DFT-r2SCAN gives tetragonal Co$_{14}$CsFe$_{6}$Ga$_{10}$ (P$\bar{4}$m2, tetragonal) a mean surface energy of the equilibrium morphology of 0.54 J m-2, a Wulff area fraction of the main facet family of 79 %, an equilibrium morphology flatness of 6.78, a degree of elongation of the equilibrium particle shape of 1, an equilibrium crystal shape (ECS) sphericity Ψ of 0.53 and a formation energy E$_{f}$ of 5 nm NPs of -0.087 eV atom⁻¹.
r2SCAN+rVV10 predicts that CaLaAsTe (P4/mmm) (face: (0 0 1)) has a mean surface energy of the equilibrium morphology of 0.57 J m-2, a Wulff area fraction of the main facet family of 64 %, an equilibrium morphology flatness of 1.14, a degree of elongation of the equilibrium particle shape of 1, an equilibrium crystal shape (ECS) sphericity Ψ of 0.80 and a formation energy E$_{f}$ of 5 nm NPs of -1.638 eV atom⁻¹.
r2SCAN+rVV10 gives tetragonal Ba$_2$Nd$_2$Cd$_2$H (I-4, tetragonal) (face: (0 0 1)) (remark: with most of the surface rearranged) a mean surface energy of the equilibrium morphology of 0.57 J m-2, a Wulff area fraction of the main facet family of 42 %, an equilibrium morphology flatness of 1.77, a degree of elongation of the equilibrium particle shape of 1, an equilibrium crystal shape (ECS) sphericity Ψ of 0.87 and a formation energy E$_{f}$ of 5 nm NPs of -0.172 eV atom⁻¹.
DFT-r2SCAN gives orthorhombic Na$_{2}$O$_{3}$Si (Cmc2$_{1}$, orthorhombic) a mean surface energy of the equilibrium morphology of 0.77 J m-2, a Wulff area fraction of the main facet family of 43 %, an equilibrium morphology flatness of 1.78 and a formation energy E$_{f}$ of 5 nm NPs of -2.468 eV atom⁻¹.